La4SbP2Se (P2/m), As(P) defect (site 1 of 2), 1/8 substitution | r2SCAN+D4 | ΔE_sub: -0.02 eV